First-principles data

C11H11ClN2O (No. 4) | r²SCAN+rVV10 | mean Bader charge (C) 0.23 e | mean Bader charge (H) 0.14 e | mean Bader charge (O) -1.25 e | mean Bader charge (N) -1.28 e | mean Bader charge (Cl) -0.25 e
NaSr3RhO6 (R-3c) | r2SCAN meta-GGA | mean Bader charge (Na) 0.86 e | mean Bader charge (Sr) 1.59 e | mean Bader charge (Rh) 1.72 e | mean Bader charge (O) -1.23 e